Task: estimate the LAK on r²SCAN geometries result for a Ga atom (neighbours O at 1.81, 1.82 and 1.83 Å; nearest metal Ga at 2.64 Å; 2.44 Å from the defect) at an O vacancy holding one H (charge 0; as H on metal; the missing O was bonded to 1 In and 2 Ga; nearest metals Ga at 1.6 Å, In at 2.1 Å, Ga at 2.4 Å, In at 3.5 Å and Zn at 3.5 Å) in InGaZnO₄ in a low-density amorphous state at 5.53 g/cm³ (remark: a learned potential made the glass; this form is never the stable one in HSE06).
Answer: atomic s spin population ρ_s in the PAW sphere 0.021 electrons, p component of the local spin magnetization in the PAW sphere 0.056 electrons and spin-up minus spin-down d occupation in the atom's PAW sphere 0.021 electrons

Task: estimate the HSE06 on r²SCAN geometries result for an In atom (neighbours O at 2.08, 2.14, 2.15, 2.17 and 2.24 Å; nearest metal In at 3.16 Å; 2.18 Å from the defect) at an O vacancy (charge +1; the missing O was bonded to 4 In; nearest metals In at 1.9 Å, In at 2.2 Å, In at 2.7 Å, In at 2.7 Å and Zn at 3.1 Å) in amorphous indium zinc oxide with an atomic In:Zn ratio of 1:1 (remark: a learned potential made the glass; it may ionize in a larger cell; this form is never the stable one in HSE06).
Answer: atomic s spin population ρ_s in the PAW sphere 0.016 electrons, p component of the local spin magnetization in the PAW sphere 0.012 electrons and spin-up minus spin-down d occupation in the atom's PAW sphere 0.004 electrons

Q: What does LAK on r²SCAN geometries give for an O atom (neighbours Ga at 1.93 Å (which has 6 O), Ga at 1.95 Å (5 O), Ga at 1.96 Å (5 O), Ga at 2.04 Å (4 O); 4.39 Å from the defect) at an O vacancy holding one H (charge 0; as H on metal; the missing O was bonded to 3 Ga; nearest metals Ga at 1.8 Å, Ga at 2.0 Å, Ga at 2.6 Å, Ga at 2.7 Å and Ga at 3.0 Å) in a-Ga₂O₃ (remark: a learned potential made the glass; it may ionize in a larger cell; this form is never the stable one in HSE06)?
A: The atomic s spin population ρ_s in the PAW sphere is 0.008 electrons and the p component of the local spin magnetization in the PAW sphere is 0.036 electrons.

Task: estimate the HSE06 on r²SCAN geometries result for a Ga atom (neighbours O at 1.84, 1.84, 1.85 and 1.87 Å; nearest metal Ga at 3.18 Å; 3.1 Å from the defect) at interstitial H (charge 0; as H on metal; nearest metals Zn at 1.7 Å, Zn at 2.0 Å, Ga at 3.0 Å, Ga at 3.1 Å and Ga at 3.1 Å) in amorphous gallium zinc oxide with an atomic Ga:Zn ratio of 1:1 (remark: a learned potential made the glass; this form is never the stable one in HSE06).
Answer: atomic s spin population ρ_s in the PAW sphere -0.001 electrons, p component of the local spin magnetization in the PAW sphere 0.000 electrons and spin-up minus spin-down d occupation in the atom's PAW sphere 0.000 electrons